DFT results

Compound, Method, Remark, Static dielectric constant
"glassy SiO2-B2O3-TiO2 (23.9 mol% TiO2 and 13.6 mol% B2O3, balance SiO2)", r²SCAN, a learned potential made the glass, 5.10
amorphous Al65Sr35 oxynitride with 31% N, r²SCAN, a learned potential made the glass, 12.1
amorphous Zn60Sn32Al8 oxide, r²SCAN, a learned potential made the glass, 12.2
glassy As11Ge25Se29Te35, r²SCAN, a learned potential made the glass, 17.8
amorphous Hf90Nb10 oxide, r²SCAN, a learned potential made the glass, 22.2
amorphous Ti38La35Hf27 oxide, r²SCAN, a learned potential made the glass, 24.2
"glassy SnO2-Ga2O3-ZnO (14.5 mol% ZnO and 11.7 mol% Ga2O3, balance SnO2)", r²SCAN, a learned potential made the glass, 13.5
"glassy HfO2-BaO-Al2O3 (33.3 mol% BaO and 14.9 mol% Al2O3, balance HfO2)", r²SCAN, a learned potential made the glass, 13.5
"glassy HfO2-Ta2O5-ZrO2 (14.6 mol% ZrO2 and 12.4 mol% Ta2O5, balance HfO2)", r²SCAN, a learned potential made the glass, 18.5
amorphous Sn76Si14In10 oxide, r²SCAN, a learned potential made the glass, 12.5
amorphous La53Zr24Y23 oxide, r²SCAN, a learned potential made the glass, 26.5
glassy Ge30S15Se55, r²SCAN, a learned potential made the glass, 7.24
amorphous Si83Mg17 oxynitride with 19% N, r²SCAN, a learned potential made the glass, 5.69
amorphous Hf36Ti33Al31 oxide, r²SCAN, a learned potential made the glass, 19.2
amorphous Al63B37 oxide, r²SCAN, a learned potential made the glass, 6.67
"glassy BaO-TiO2-TeO2 (34 mol% BaO and 7 mol% TiO2, balance TeO2)", r²SCAN, a learned potential made the glass, 17.0
"glassy Al2O3-B2O3-Na2O-TiO2 (26.7 mol% B2O3, 13.3 mol% Na2O and 9.5 mol% TiO2, balance Al2O3)", r²SCAN, a learned potential made the glass, 6.82
"glassy SnO2-In2O3-SiO2-Ga2O3 (27.7 mol% SiO2, 17 mol% In2O3 and 8.8 mol% Ga2O3, balance SnO2)", r²SCAN, a learned potential made the glass, 11.7
glassy As31Ga18Se51, r²SCAN, a learned potential made the glass, 12.6
amorphous Hf71Si21Sc8 oxide, r²SCAN, a learned potential made the glass, 14.8
glassy Hf0.51La0.29Sc0.2OxNy (N/(N+O) = 0.19), r²SCAN, a learned potential made the glass, 21.5
amorphous As33Se67, r²SCAN, a learned potential made the glass, 10.0
"glassy HfO2-Al2O3-Nb2O5 (25.8 mol% Al2O3 and 3.2 mol% Nb2O5, balance HfO2)", r²SCAN, a learned potential made the glass, 15.1
"glassy La2O3-Ta2O5-TiO2 (31.9 mol% TiO2 and 17.6 mol% Ta2O5, balance La2O3)", r²SCAN, a learned potential made the glass, 23.4